Simulation summary

Calculations on an In atom (bonded to 5 O; 3.46 Å from the defect) at an O vacancy (charge +2; the missing O was bonded to 2 Ga and 1 Zn; nearest metals Ga at 2.3 Å, Zn at 2.4 Å, Ga at 2.4 Å, Ga at 3.1 Å and In at 3.5 Å) in amorphous InGaZnO$_4$ (a-InGaZnO$_4$) with LAK on r²SCAN geometries (remark: such values missed their lab check, which had only other elements; a learned potential made the glass) yield a ¹¹⁵In NQCC (C_Q) of 154 MHz. Calculations on the gas-phase reaction Mg(SMe)2 → Mg(SMe) + SMe with PBE0-D3(BJ) (remark: not checked against measurements) yield a bond dissociation enthalpy at 298 K of 293.9 kJ/mol and a ΔS(298 K, 1 bar) for the reaction of 150 J/(mol K). Calculations on the gas-phase dissociative ionization e⁻ + HNMe2 → CH2NHMe + H⁺ + 2 e⁻ (parent molecule: dimethylamine) with PBE0-D3(BJ)//ωB97X-D3(BJ) yield a reaction threshold energy from thermochemistry at 0 K of 17.37 eV. With DFT (LDA), we obtain for FE o-phase ZrO$_2$ (Pca2_1) containing substitutional Y (12.5% of cations, filling adjacent bc cation planes in turn) and compensating O vacancies (3.12% of O sites) (stress-free conditions, Zr$_{28}$Y$_4$O$_{62}$ computational cell, concerted polarization reversal of the whole cell via the tetragonal state) (remark: the polar phase is strongly distorted; includes an atom's hop to another site) a c-axis spontaneous polarization, half the polarization change on switching of 31.8 μC/cm². With ωB97M-V//ωB97X-D3(BJ), we obtain for the gas-phase dissociative ionization e⁻ + TiCl4(SMe2) → TiCl3(SMe2)⁺ + Cl + 2 e⁻ (remark: not checked against measurements) a reaction threshold energy from thermochemistry at 0 K of 10.45 eV. Calculations on gaseous CoF2(OH) (name: difluoro(hydroxo)cobalt) with ωB97M-V//ωB97X-D3(BJ) (remark: a ground state's spin is unsure) yield a ΔE for cation relaxation from the neutral equilibrium structure of -0.40 eV. Calculations on an In atom (bonded to 5 O; 3.09 Å from the defect) at interstitial H (charge -1; as H on metal; nearest metals In at 1.7 Å, In at 3.1 Å, In at 3.3 Å, Ga at 3.6 Å and Zn at 3.7 Å) in amorphous In-Ga-Zn oxide (In:Ga:Zn = 3:1:2) with HSE06 on r²SCAN geometries (remark: such values missed their lab check, which had only other elements; a learned potential made the glass; usually not the lowest form at this charge) yield a ¹¹⁵In NQCC (C_Q) of -238 MHz. Calculations on an In atom (bonded to 6 O; 2.82 Å from the defect) at interstitial H (charge +1; as a hydroxyl; nearest metals Ga at 2.4 Å, In at 2.6 Å, In at 2.7 Å, In at 2.8 Å and In at 3.1 Å) in amorphous In-Ga-Zn-O (In:Ga:Zn = 2:1:3) with DFT-r2SCAN (remark: not checked against measurements; a learned potential made the glass; without the cell's charged background, about 0.2 eV higher per unit of positive charge; with the core hole its sign may differ) yield an initial-state contribution to the In 1s binding energy shift from the average over In atoms in the defect-free film of 0.78 eV and an In 1s BE shift (initial state only, same atom, defective minus pristine) of 0.17 eV. Calculations on MgNi2Sn (space group Fm-3m) with PBEsol + Boltzmann transport (remark: the same calculation in r2SCAN missed its lab check) yield a phonon-limited electron mean free path at 295 K, calculated as ρλ divided by the phonon-limited resistivity of 10.0 nm and a current-weighted electron mean free path at 295 K of 13.7 nm. Calculations on Gd,Ga-codoped polar orthorhombic (Pca2_1) Hf$_{0.5}$Zr$_{0.5}$O$_2$ with Gd on 3.12% and Ga on 3.12% of the cation sites and compensating vacancies on 1.56% of the O sites (0 GPa, Hf$_{15}$Zr$_{15}$GdGaO$_{63}$ quasirandom supercell, single configuration) with DFT-HSE06 (remark: not checked against measurements; 4f levels left out) yield a calculated bandgap energy (counting any defect levels) of 5.16 eV. With B3LYP-D4/C-PCM, we obtain for the transition state of the first step of aqueous silicon–nitrogen bond cleavage by H$_3$PO$_4$ in the silicon nitride model compound Si(NH$_2$)F$_2$–N(SiH$_3$)$_2$ (3 further explicit waters, etchant at 1 mol/L, associative path; at this point: Si-O forms and H transfer) a Si–N(leaving group) distance of 1.718 Å, an unsigned wavenumber of the imaginary mode of 71 1/cm, a forming Si–O bond distance of 2.206 Å and an angle between the incoming and leaving groups at the reaction center of 85 degrees. With DFT-HSE06, we obtain for Sn substituting for Si in beta-silicon nitride (space group P6$_3$/m, hexagonal) (remark: the host's gap may be too narrow) an ε(0/−2) − E$_v$ of 4.27 eV and an E$_c$ − ε(0/−2) of 1.49 eV.